| Compound | Symmetry | Case | Method | Remark | Result |
|---|---|---|---|---|---|
| PdAg3 | - | (100) film, about 12 Å thick ({0001} on the underlying hexagonal axes), with Au for the outermost Ag | MS1 | - | density of states within about 0.2 eV of the Fermi level 0.270 states/eV per atom |
| Sn3S2Se4 | #164 | As-on-S substitution (AsS), 1/8 substitution | r²SCAN+D3(BJ) | - | net spin moment of the cell 1 μB; largest spin moment on one atom 0.256 μB |
| ScYGe2 | #26 | (010) face, film thickness 11.1 Å | HSE06 | - | calculated band gap 0.00 eV |
| TaNa3S4 | #121 | (100) face, film thickness 15.4 Å | HSE06 | - | electron affinity 3.30 eV |
| Al7Cu2Y2Ca | #166 | Ga-on-Al substitution (GaAl) (6-fold site), 1/28 substitution | r²SCAN | - | lattice constant a 5.508 Å; lattice constant c 25.39 Å; mean distance from the doped site to its 6 nearest neighbours 2.768 Å; change in volume per atom -0.147 % |
| BiYLa | #139 | (100) face, film thickness 8.9 Å | SOGGA | doubtful: it includes the strain energy of another functional's geometry | surface energy 1.02 J/m2 |
| Al6PAs3Sb2 | #156 | neutral P vacancy (VP), relative to the pure elements, supercell of 48 atoms | AM05 | doubtful: it includes the strain energy of another functional's geometry | formation energy 3.07 eV |
| TaRuPtPd | Pmmm | neutral Pd-on-Pt antisite, 32-atom cell, from the pure elements | r²SCAN | - | formation energy 0.57 eV |
| MoO3 | #1 | neutral Mo vacancy (VMo) (site 1 of 4), Mo-rich environment, 32 atoms per supercell | PET-OMAD-S (machine-learned potential) | - | formation energy 10.31 eV |
| In3CuRh2La3 | #189 | (10-10) face, film thickness 13.0 Å | HSE06 | doubtful: it includes the strain energy of another functional's geometry | surface energy 1.02 J/m2 |
| SnHfS3Se | #44 | P-on-S substitution (PS) (site 1 of 3), 1/12 substitution | RS-DDH | doubtful | net spin moment of the cell 0.000 μB; largest spin moment on one atom 0.001 μB |
| AuIrSr4 | #123 | (101) face, film thickness 12.7 Å | PET-OMat-S (machine-learned potential) | - | surface energy 0.31 J/m2 |
| AgC2S2O6F6 | P-1 | sheet, 2 layers | HSE06+D3(BJ) | - | calculated band gap 0.00 eV |
| BiHfMg | #129 | - | PBEsol | without LO-TO splitting | highest zone-center phonon frequency 229 cm-1 |
| Ga3La3Ge | #44 | - | PBEsol | - | lowest optical phonon at the zone centre (negative if imaginary) 54.13 cm⁻¹ |
| TiHf2Pb3O9 | #156 | neutral Ti-on-Pb antisite defect (TiPb) (site 1 of 3), relative to the pure elements, supercell of 30 atoms | r²SCAN | - | formation energy -0.47 eV |